Computed values

Compound & Symmetry & System & experimental value & Theory & Theoretical electronic band gap [eV] \\
\hline
Sr$_{2}$ZrTiO$_{6}$ & I4/m & (100) surface, 11.2 Å slab & - & PBE & 3.0 \\
Bi$_{2}$S$_{3}$ & R$\bar{3}$m & two-dimensional structure, 1 ML & bulk Bi2S3 (Pnma): band gap = 1.3 eV (298 K) & HSE06@PBE & 1.7 \\
Cd4TeSSe2 & Cm & - & - & HSE06@PBE & 1.1 \\
CoFe & Cmmm & - & CoFe (phase not stated): band gap = 0 eV (metallic, no gap) & optB86b-vdW & 0.0 \\